TiMoAl$_{2}$ (Imm2) was studied in HSE03, where its average v$_{F}$ equals 3.352 10⁵ m/s. Within HSE06, Ni$_{3}$In (I4/mmm) is found to have an average v$_{F}$ of 4.738 10⁵ m/s. La$_{2}$PdGa (P4/mmm) was studied in HSE06, where its average v$_{F}$ equals 4.958 10⁵ m/s. Within r2SCAN, Sr$_{2}$Ca (I4/mmm) (remark: doubtful) is found to have an average v$_{F}$ of 3.472 10⁵ m/s. CaLa (P4/nmm) was studied in mBEEF (remark: doubtful), where its average v$_{F}$ equals 3.036 10⁵ m/s. Within OFR2, In3Te (P4/mmm) is found to have an average v$_{F}$ of 8.984 10⁵ m/s. CuInSn$_{2}$ (P4/mmm) was studied in r2SCAN+SOC (remark: doubtful), where its average v$_{F}$ equals 9.197 10⁵ m/s. Mn$_{3}$Ir (Pm-3m) was studied in v2-sregTM (remark: doubtful), where its average v$_{F}$ equals 3.863 10⁵ m/s. TiPtAuCu (I-4m2) was studied in MGGAC, where its average v$_{F}$ equals 1.696 10⁵ m/s. SnTe$_{3}$ (P4/mmm) was studied in r2SCAN (remark: doubtful), where its average v$_{F}$ equals 10.26 10⁵ m/s. Within MS-PBEl, Sc$_{2}$PdAu (P4/mmm) is found to have an average v$_{F}$ of 6.146 10⁵ m/s. Within HSE06, Nb$_{3}$In (P4/mmm) (remark: doubtful) is found to have an average v$_{F}$ of 3.641 10⁵ m/s. L12-ordered AgCu$_{3}$ was studied in HSE06 (remark: doubtful), where its average v$_{F}$ equals 11.74 10⁵ m/s. Within optB88-vdW, Y$_{2}$IrIn (P4/mmm) is found to have an average v$_{F}$ of 4.856 10⁵ m/s. Within PBEsol, Ba2PtSi (Amm2) (remark: doubtful) is found to have an average v$_{F}$ of 3.161 10⁵ m/s. Zr$_{2}$PdAl (P4/mmm) was studied in LDA (remark: doubtful), where its average v$_{F}$ equals 3.247 10⁵ m/s.